DFT results

Within r2SCAN, a Ti-for-Hf substitution in hafnium palladium silicide Hf2PdSi2 (space group P4/mbm) (1 out of 12) is found to have a lattice parameter a of 6.387 Å, a c of 3.984 Å, an average nearest-neighbor distance at the 15-coordinate dopant site of 3.002 Å and a ΔV_atom/V_atom of -0.771 %.
A Ni-for-Au substitution in vanadium gold carbide V4AuC3 (space group P6_3/mmc) (12.5% Ni-doped) was studied in r2SCAN, where its lattice parameter a equals 2.916 Å, its c equals 22.93 Å, its average nearest-neighbor distance at the 12-coordinate dopant site equals 2.838 Å and its ΔV_atom/V_atom equals -0.827 %.
TaNb7 (space group I4/mmm) was studied in r2SCAN, where its lattice parameter a equals 4.667 Å and its c equals 13.24 Å.
Sn substituting for In (6-fold site) in In3S4 (space group I41/amd) (1 in 12) was studied in PBEsol, where its lattice parameter a equals 7.838 Å, its c equals 10.90 Å, its average nearest-neighbor distance at the 6-coordinate dopant site equals 2.823 Å and its ΔV_atom/V_atom equals 0.980 %.
Within r2SCAN, the scandium titanium nitride Sc3TiN4 (space group Pm-3m) is found to have a lattice parameter a of 4.434 Å.
Within PBEsol, Gd substituting for La in BaLaO (space group P4/nmm) (1 in 8) is found to have a lattice parameter a of 4.162 Å, a c of 12.51 Å, an average nearest-neighbor distance at the 4-coordinate dopant site of 2.277 Å and a ΔV_atom/V_atom of -1.261 %.
A Cl-for-Se substitution in ordered ScSe0.5S0.5 (space group P6_3/mmc) (1 out of 8) was studied in r2SCAN, where its lattice parameter a equals 3.720 Å, its c equals 12.61 Å, its average nearest-neighbor distance at the 6-coordinate dopant site equals 2.867 Å and its ΔV_atom/V_atom equals -0.122 %.
A Cl-for-P substitution in strontium gallium phosphide SrGaP (space group Pnma) (1 out of 8) was studied in r2SCAN, where its lattice parameter a equals 7.282 Å, its unit-cell parameter b equals 4.535 Å, its c equals 8.931 Å and its ΔV_atom/V_atom equals 0.840 %.
Within r2SCAN, an isolated sheet of Ge1 S4 Se4 Sn3 is found to have a lattice parameter a of 3.702 Å, a unit-cell parameter b of 12.77 Å and an out-of-plane distance between the outermost atoms of 3.326 Å.
Within r2SCAN, Si substituting for Ga in GaAl5As6 (space group P-4m2) (1 in 4) is found to have a lattice parameter a of 4.026 Å, a c of 16.89 Å, an average nearest-neighbor distance at the 4-coordinate dopant site of 2.398 Å and a ΔV_atom/V_atom of -0.226 %.
Within r2SCAN, the strontium rhodium fluoride SrRhF6 (space group R-3m) is found to have a lattice parameter a of 7.215 Å and a c of 6.960 Å.
Al substituting for V in MgV2P2O10 (space group C2/m) (1 in 6) was studied in r2SCAN, where its lattice parameter a equals 8.784 Å, its unit-cell parameter b equals 6.327 Å, its c equals 6.333 Å, its average distance from the dopant site to its nearest neighbor equals 1.807 Å and its ΔV_atom/V_atom equals -1.442 %.
An In-for-Hf substitution (next to 2 S, 2 Se and 2 Te) in Hf2 S2 Se1 Te1 (space group Pm) (1 out of 8) was studied in r2SCAN+D3(BJ), where its lattice parameter a equals 6.430 Å, its unit-cell parameter b equals 3.671 Å, its c equals 6.541 Å, its average nearest-neighbor distance at the 6-coordinate dopant site equals 2.781 Å and its ΔV_atom/V_atom equals 1.116 %.
A C-for-Si substitution in thortveitite (Sc2Si2O7) (1 out of 6) was studied in HSE06, where its lattice parameter a equals 6.461 Å, its unit-cell parameter b equals 8.457 Å, its c equals 4.600 Å, its average nearest-neighbor distance at the 4-coordinate dopant site equals 1.402 Å and its ΔV_atom/V_atom equals -2.958 %.
A Te-for-S substitution (site 6 of 8) in As1 S2 (space group P2_1) (2.08% Te-doped) was studied in rVV10, where its lattice parameter a equals 7.231 Å, its unit-cell parameter b equals 10.13 Å, its c equals 7.953 Å, its average nearest-neighbor distance at the 2-coordinate dopant site equals 2.672 Å and its ΔV_atom/V_atom equals 0.921 %.
A thin film exposing the (100) face of MnAl intermetallic (≈8-Å-thick layer, indices in the ordered crystal's lattice basis) was studied in PBEsol, where its lattice parameter a equals 2.731 Å, its unit-cell parameter b equals 4.376 Å, its average nearest-neighbor distance equals 2.565 Å and its out-of-plane distance between the outermost atoms equals 6.662 Å.